1. CuLa2Si2 (space group C2/m), antimony substituting for silicon (3-fold site), 1 in 12: GGA-PBEsol substitution energy E_sub -0.10 eV